Calculations on a F substitutional on O paired with a N substitutional on O in theta-Al2O3 (charge +1, spin 1/2, on the O site with 3 Al at a mean 1.83 Å and the O site with 3 Al at a mean 1.79 Å, about C1 symmetry, nucleus: O with 3 Al at 1.76 to 1.89 Å, 2.72 Å from the atom with the most spin) with r²SCAN on HSE06 geometries yield a quadrupole coupling eQVzz/h of ¹⁷O of 3.14 MHz and a net spin on the atom (in its Voronoi cell) of 0.016 electrons.
Calculations on a single Ag atom adsorbed on the Au(111) surface at a biaxial tensile strain of 1.5% with transition-state theory on RPBE with r²SCAN+rVV10's prefactor (remark: not checked against measurements; only a scale, as the barrier is under 3 kT) yield a rate per path of hopping in the easiest direction (100 °C) of 1.5e+11 s⁻¹, a rate per path of hopping in the easiest direction (250 °C) of 2.9e+11 s⁻¹ and a rate per path of hopping in the easiest direction (400 °C) of 4.4e+11 s⁻¹.
Calculations on the dissociation of adsorbed AlCl4 into adsorbed AlCl3 and Cl on the Al/Ru-terminated RuAl(110) surface with rev-vdW-DF2 (remark: this method missed its lab check) yield an activation barrier from the adsorbed reactant of 0.21 eV.
Calculations on a Ca substitutional on Ga paired with an interstitial F atom in wurtzite GaN [P6_3mc] (charge -1, C1 symmetry, local vibrational mode: the 7th highest of 9, in a phonon gap) with r²SCAN (remark: its lab check passed, but had no case like this) yield a harmonic wavenumber of 408 cm-1.
With ωB97M-V/C-PCM//B3LYP-D4, we obtain for the aqueous cleavage of the Si-N bond of Si(OSi(OH)3)(OH)2-NHSiH3 (a cluster model of nitride with silica on it) by F⁻ with NH4⁺ (extra explicit H2O: 3, etchant: 1 mol/L, preassociated, mechanism: associative) (remark: this method missed its lab check; ωB97M-V's Si-N barriers are far below those from measured etch rates) a Gibbs energy barrier at 25 °C (largest rise from the reactants or any minimum reached first) of 35.6 kJ/mol and a log10 of the Eyring rate per bond in s⁻¹ (25 °C, 1 mol/L of preassociated etchant) of 6.5.
With PBEsol on HSE06 geometries, we obtain for an Al substitutional on Hf paired with a Si substitutional on Hf in ferroelectric orthorhombic HfO2 (q = 0, S = 1/2, approximately C1 symmetry) (remark: a lower, rearranged state exists; the electron may be partly the host's own) a net spin on all the Al atoms of -0.01 electrons, a net spin on all the Hf atoms of -0.01 electrons, a net spin on all the O atoms of 1.02 electrons and a net spin on all the Si atoms of 0.00 electrons.
With ωB97X-D3(BJ), we obtain for the gas-phase reaction ReCl5 + N2H4 → Re(NH2NH)Cl4 + HCl an activation entropy at 298 K and 1 bar (from separated reactants, triplet path) of -174.4 J/(mol K) and a zero-point contribution to the activation enthalpy (from separated reactants, triplet path) of -6.1 kJ/mol.
With r²SCAN, we obtain for a Si dangling bond (backed by three Si) with added NH2 near the interface of nitrided SiO2 on Si(001) (located in Si, interface 1 at a distance of 1.4 Å) (remark: one site in one model; shallow levels aren't counted; a lower structure may be missing; its depth differs with its charge) a stable charge across the gap of Si of 0.00 e.